Q: What does GGA-PBEsol give for Cd3Zn2Te3Se2 (Cm)?
A: The compression modulus is 48 GPa.

Q: What does MACE-MPA-0 (machine-learned potential) give for monoclinic Y₃Ag₈ (C2/m)?
A: The compression modulus is 66 GPa.

Task: estimate the MACE-MPA-0 (machine-learned potential) result for cubic PdNi₅Te₈ (F4̄3m).
Answer: compression modulus 75 GPa

Task: estimate the HSE result for tetragonal Ca₂Y₄AlGaO₂ (I4/mmm).
Answer: compression modulus 78 GPa

Q: What does r²SCAN give for monoclinic Cs₈S₂TeSe (C2/m)?
A: The compression modulus is 13 GPa.

Task: estimate the Stillinger-Weber (force field) result for triclinic Cd₄ZnHgTe₆ (P1).
Answer: compression modulus 44 GPa

Task: estimate the r²SCAN result for tetragonal Co₃ZnGa₂ (P4/mmm).
Answer: compression modulus 196 GPa

Task: estimate the GGA-PBEsol result for rhombohedral MgB₂GeO₆ (R3̄).
Answer: compression modulus 158 GPa

Q: What does PET-MAD-S 1.6 (machine-learned potential) give for monoclinic SrAgBiSe₃ (P2₁/m)?
A: The compression modulus is 40 GPa.

Q: What does GGA-PBEsol give for trigonal Sc₃HfC₂S₂ (P3m1)?
A: The compression modulus is 147 GPa.

Task: estimate the GGA-PBEsol result for rhombohedral Sc₈C₄N (R3̄m).
Answer: compression modulus 110 GPa

Task: estimate the PET-OMat-S (machine-learned potential) result for rhombohedral BaAuGa₂ (R3̄m).
Answer: compression modulus 49 GPa

Q: What does PET-OMat-S (machine-learned potential) give for orthorhombic Co₃IrAl₃Ga (Pmmm)?
A: The compression modulus is 184 GPa.

Q: What does MACE-MPA-0 (machine-learned potential) give for monoclinic Pd₄Au₃In₂ (C2/m)?
A: The compression modulus is 123 GPa.

Q: What does PET-MAD-S 1.6 (machine-learned potential) give for monoclinic Pt₂SnSb₃ (Pm)?
A: The compression modulus is 91 GPa.

Q: What does GGA-PBEsol give for Mg5La2Y (I4/mmm)?
A: The compression modulus is 38 GPa.

Task: estimate the PET-OMat-S (machine-learned potential) result for orthorhombic FeCo₆Ni₅ (Immm).
Answer: compression modulus 181 GPa

Task: estimate the HSE result for PtNi3Ge4 (Pm).
Answer: compression modulus 155 GPa

Q: What does GGA-PBEsol give for trigonal CsScGeBr₆ (P312)?
A: The compression modulus is 14 GPa.

Q: What does MACE-MPA-0 (machine-learned potential) give for orthorhombic Ba₂Sb₂O₇ (Cmcm)?
A: The compression modulus is 103 GPa.

Task: estimate the PET-OMAD-S (machine-learned potential) result for orthorhombic ordered Sr₂Al₂.₅Ga₀.₅ (Amm2).
Answer: compression modulus 32 GPa

Task: estimate the PET-OMat-S (machine-learned potential) result for tetragonal Mn₃Fe₂Pd₂Ni₃ (P4mm).
Answer: compression modulus 151 GPa

Q: What does SevenNet-0 (machine-learned potential) give for Co2NiCu (P3m1)?
A: The compression modulus is 150 GPa.

Q: What does GGA-PBEsol give for trigonal SrPt₂CuSi₂ (P3̄m1)?
A: The compression modulus is 112 GPa.

Task: estimate the PET-OMat-S+D3(BJ) (machine-learned potential) result for Ga4AlAsSb4 (Cm).
Answer: compression modulus 53 GPa

Q: What does MACE-MPA-0 (machine-learned potential) give for ZnTeO3 (Pnma)?
A: The compression modulus is 98 GPa.

Task: estimate the SevenNet-l3i5 (machine-learned potential) result for Y2PdSe (R-3m).
Answer: compression modulus 57 GPa

Q: What does GGA-PBEsol give for TiMnIrGe (F-43m)?
A: The compression modulus is 244 GPa.

Task: estimate the GGA-PBEsol result for orthorhombic Mn₂Fe₃Ni₇ (F222).
Answer: compression modulus 179 GPa

Q: What does GGA-PBEsol give for tetragonal NiZnAs (P4/nmm)?
A: The compression modulus is 120 GPa.

Q: What does MACE-MPA-0 (machine-learned potential) give for orthorhombic SrEu₂Ag₆Si₆ (Fmmm)?
A: The compression modulus is 72 GPa.

Q: What does HSE give for monoclinic Li₃AcAsP (C2/m)?
A: The compression modulus is 54 GPa.